DFT results

Crystal & Method & Vertical distance across the interface [angstrom] \\
\hline
Pb(111)–SrHfO₃(001) (orthorhombic perovskite structure) interface & r2SCAN+rVV10 & 2.53 \\
Cu(111) on B2O3(01−11) (trigonal boria structure) & r2SCAN+rVV10 & 2.36 \\
Ag(111)–Al₂O₃(011̄2) (corundum structure) interface & r2SCAN+rVV10 & 2.38 \\
Ni(111)–Li₃PO₄(110) (lithiophosphate structure) interface & r2SCAN+rVV10 & 2.36 \\
Co(0001)–KCl(110) (rock salt structure) interface & r2SCAN+rVV10 & 2.62 \\
Rh(111)–La₂SiO₅(100) (X1 oxyorthosilicate structure) interface & r2SCAN+rVV10 & 2.29 \\
Ag(001)–KTaO₃(110) (cubic perovskite structure) interface & r2SCAN+rVV10 & 2.12 \\
Ru(0001)–YVO₄(110) (zircon structure) interface & r2SCAN+rVV10 & 1.83 \\
Al₃Sc(111)–CaF₂(111) (fluorite structure) interface & r2SCAN+rVV10 & 2.15 \\
In(101) on NaF(001) (rock salt structure) & r2SCAN+rVV10 & 2.95 \\
Sn(100)–ZrSiO₄(100) (zircon structure) interface & r2SCAN+rVV10 & 2.17 \\
Bi(0001)–TiO₂(110) (rutile structure) interface & r2SCAN+rVV10 & 2.34 \\